Computed values

Calculations on Fe(CH3N5)(OH)2(H2O)3⁺ (aq) (octahedral, sextet, ligand bound by 1 ring N, protonated at ring N; ligand, in any protonation state: 5-aminotetrazolate) with ωB97M-V/SMD//B3LYP-D4 with 12 explicit outer waters yield a sum of IAO charges on the outer-shell water molecules of 0.22 e.
Calculations on the reaction Al(acac)* → Al* + acac* on Al/Rh-terminated RhAl(110) (acac: acetylacetonate) with r2SCAN+rVV10//rev-vdW-DF2 (remark: this method puts whole depositions too far uphill) yield a ΔE of reaction with adsorbates at infinite separation of 1.57 eV.
With r2SCAN+rVV10, we obtain for initially bare m-ZrO2(-111) after adsorption of 0.8 HF/nm² (1.33 nm² surface cell) (remark: from a provisional projection) a mean F-Zr ICOHP for added F bonded to 1 Zr of -4.51 eV and a mean F-Zr bond order (ICOBI) for added F bonded to 1 Zr of 0.52.
With ωB97M-V//r2SCAN+rVV10, we obtain for the reaction Al(Me2amd)* + F* + H(Me2amd)(g) → Al(Me2amd)2* + HF(g) (Me2amd = N,N'-dimethylacetamidinate) at a top Al atom (originally bonded to 2 O and 2 F) on F-covered amorphous Al2O3 (7.2 F atoms/nm²) (1.11 nm² surface cell) (remark: not checked against measurements; crowded by its periodic images; one patch of a glass that a learned potential made; the surface is metastable, as it has a lower form) an energy of reaction for ligand uptake of 0.48 eV.
Calculations on an In atom (bonded to 6 O at 2.10 to 2.30 Å) (the higher in coupling of 2 such) in amorphous form of In2O3 (quenched structure 1, no defects) with HSE06 on r2SCAN geometries (remark: such values missed their lab check, which had only other elements; a learned potential made the glass) yield a quadrupole coupling constant C_Q of ¹¹⁵In of 190 MHz.
With transition-state theory on r2SCAN+rVV10, we obtain for the reaction [C5H14NSi]* + HfCp(OMe)3 → OMe* + [C5H14NSi]Hf(C5H5)(OMe)2* (HfCp(OMe)3 = (cyclopentadienyl)trimethoxohafnium) at a full inhibitor layer of (dimethylamino)trimethylsilane (bound by SiMe3(NMe2) → SiC5H14N* + ½ H2; 2.0 per nm²) on bare W(110) (1.48 nm² cell, gas at 10 Pa) (remark: not checked against measurements; the product can fall back, so it assumes a further step that takes 1 s; with estimated vibrations) a common logarithm of the net per-site reaction rate in s⁻¹ at 150 °C, competition from other reactions ignored of -27.7, a common logarithm of the net per-site reaction rate in s⁻¹ at 250 °C, competition from other reactions ignored of -26.1 and a common logarithm of the net per-site reaction rate in s⁻¹ at 350 °C, competition from other reactions ignored of -24.9.
With B3LYP-D4/C-PCM, we obtain for the first transition state in the aqueous cleavage of the Si-N bond of Si(NHSiH3)2(OH)-NHSiH3 (a cluster model of silicon nitride) by OH⁻ with N(CH3)4⁺ (3 further explicit waters, etchant at 1 mol/L, its parts already together, associative path; at this point: Si-O forms) a Si–N distance to the leaving group of 1.724 Å, a magnitude of the imaginary frequency ν‡ of 132 cm⁻¹, a length of the partially formed Si-O bond of 2.504 Å and a bond angle between the attacking and departing groups of 81 °.
With HSE06 on r2SCAN+rVV10 geometries, we obtain for a free-standing (100) film of 2 cation layers cut from polar orthorhombic (Pca21) HfO2 (polar axis c, bare) (remark: not checked against measurements; the film left that phase as it relaxed, and what it became depends on the search) a surface excess energy per unit area relative to the parent crystal, averaged over both sides of 1.296 J m⁻², an excess energy over the monoclinic bulk crystal (space group P21/c) of 1094.4 meV per cation and an absolute difference in E_vac between the top and bottom surfaces of 0.00 eV.